Computed values

Formula, Symmetry, System, Functional, Remark, "Binding energy Eb between the vacancy and the B interstitial (zero-point vibrations omitted, positive if binding is favourable) [eV]", "Zero-point-corrected vacancy binding energy E_bind of interstitial B (ZPE from r2SCAN, positive when binding is favorable) [eV]"
W, Pm-3n, "B trapped at a vacancy, the lowest of the inequivalent W sites, B next to 8 W", PBEsol on rescaled r2SCAN geometries, not checked against measurements, 3.30, 3.36
Al3Ni2, "P-3m1, trigonal", "V_Al–B complex, minimum-energy Al position, B coordination: 6 Ni + 6 Al", RPBE on rescaled r2SCAN geometries, "not checked against measurements; the lowest interstitial has a host atom off its site, which may take a high barrier to reach; in the undisturbed crystal it would dissolve less, bind to vacancies more strongly and perhaps move faster", 2.46, 2.47
MoSi2, I4/mmm, "B trapped at a vacancy of Si, B next to 5 Si and 5 Mo", PBEsol on rescaled r2SCAN geometries, not checked against measurements, 2.93, 2.99
Hf, "P6_3/mmc, hexagonal", "B bound to a monovacancy, B adjacent to 6 Hf", PBEsol on rescaled r2SCAN geometries, not checked against measurements; a site further from the vacancy may bind it more, -0.05, -0.05